crystal; symmetry; case; method; remark; result; lab value
cubic AlSc3N4; Pm-3m; neutral N monovacancy (V_N) (next to 2 Al and 4 Sc), calculated in a cell of 32 atoms; GGA-PBEsol; -; "mean outward displacement of first-shell atoms from the defect site 0.071 Å; displacement d_max of the most displaced host atom 0.126 Å"; -
rhombohedral yttrium orthoaluminate; R32; Ti incorporated on the Y sublattice (Ti_Y), 25% Ti-doped; HSE06; -; "calculated electronic gap between occupied and empty levels 2.841 eV; total magnetization of the cell 1 μ_B; maximum site-projected spin moment 0.857 μ_B"; -
In2Al3P4As; Cm; Cd substituting for In, 1 in 6; GGA-PBEsol; -; "a 6.923 Å; b lattice parameter 20.02 Å; unit-cell edge length c 3.990 Å; doped-site bond distance d_avg, averaged over the 4 nearest neighbours 2.544 Å; volumetric strain based on volume per atom -0.263 %"; -
(101) tetragonal ditantalum silicide surface; I4/mcm; 9.8 Å thick film; GGA-PBE; -; "average nearest-neighbor distance ⟨d_NN⟩ 2.585 Å; z_max − z_min of the slab's atomic positions 8.256 Å; shortest interatomic distance d_min 2.531 Å"; -
(100) orthorhombic WHfO4 surface; Pmn21; 9.1 Å thick film; LDA; doubtful: it includes the strain energy of another functional's geometry; surface formation energy 1.48 J m⁻²; -
monoclinic Ga2In2S3Te; Cm; 2D slab, 2 ML; HSE06@PBE; -; IP 5.82 eV; -
rhombohedral GaInO3; R3c; Cd incorporated on the In sublattice (Cd_In), 25% Cd-doped; GGA-PBEsol; -; "a 5.280 Å; unit-cell edge length c 13.83 Å; doped-site bond distance d_avg, averaged over the 6 nearest neighbours 2.259 Å; volumetric strain based on volume per atom 0.592 %"; -
orthorhombic AuBiO3; Ama2; -; GGA-PBEsol; doubtful; enthalpy of formation -0.74 eV/atom; -
(11-20) trigonal Cd3S2Se surface; P-3m1; 7.7 Å thick film; GGA-PBEsol; -; IP 5.13 eV; -
(10-10) wurtzite cadmium telluride surface; P63mc; 16.2 Å thick film; r2SCAN+D4; -; surface formation energy 0.31 J m⁻²; -
NbSiAs; -; (100) slab, ~10 Å thick; GGA-PBEsol; -; "a 3.475 Å; b lattice parameter 7.875 Å; average nearest-neighbor distance ⟨d_NN⟩ 2.564 Å; geometric thickness (center to center of the outermost atoms) 8.691 Å"; -
(11-20) A7 antimony surface; -; 8.8 Å thick film; GGA-PBE; -; surface formation energy 0.32 J m⁻²; -
AgPb; Pm-3m; -; PET-OMat-S (machine-learned potential); -; "arithmetic mean of the Voigt and Reuss shear moduli 5.68 GPa; Young's modulus (Voigt–Reuss–Hill average) 16.36 GPa; c11 48.53 GPa; c12 45.73 GPa; c44 12.98 GPa; VRH Poisson's ratio 0.442"; -
LiGaSe2; R3m; (11-20) surface, 8.1 Å film; GGA-PBE; -; "average nearest-neighbor distance ⟨d_NN⟩ 2.388 Å; z_max − z_min of the slab's atomic positions 7.123 Å; shortest interatomic distance d_min 2.283 Å"; -
(100) tetragonal Al5P2As3 surface; I-4m2; 5.9 Å thick film; r²SCAN; -; electron affinity 5.02 eV; -
tetragonal Cs2IBr; P4/mmm; -; GGA-PBE; -; calculated VBM–CBM gap 4.13 eV; -
rock-salt potassium chloride; Fm-3m; -; LDA; -; enthalpy of formation -2.19 eV/atom; formation enthalpy -436 kJ/mol (NaCl type)
trigonal AlGaCu2O4; P-3m1; -; MACE-MPA-0 (machine-learned potential); -; enthalpy of formation -1.83 eV/atom; -
(010) orthorhombic GaAlPAs surface; Pmc21; 13.6 Å thick film; PBEsol+D3; doubtful: it includes the strain energy of another functional's geometry; surface formation energy 0.79 J m⁻²; -
ZrTiC2; Pmmn; (010) surface, 4.6 Å film; GGA-PBE; -; WF 3.24 eV; -
tetragonal aluminum antimonide; I-4m2; neutral Sb monovacancy (V_Sb), 54-atom supercell at +1.6% equibiaxial strain parallel to (001), Al-rich growth conditions; GGA-PBEsol; doubtful; formation enthalpy 3.25 eV; -
WMo3Te7S; Pm; -; PBE+D3(BJ); -; enthalpy of formation -0.25 eV/atom; -
(010) orthorhombic In3PAsSb surface; Imm2; 4.4 Å thick film; TPSS; doubtful: it includes the strain energy of another functional's geometry; surface formation energy 0.34 J m⁻²; -
(010) orthorhombic aluminium hydride surface; Pnnm; 11.0 Å thick film; LDA; -; electron affinity 3.67 eV; -